DFT results

1. Al2 In1 Sb3 in P3m1, No. 156: PBE0@PBE calculated band gap 1.73 eV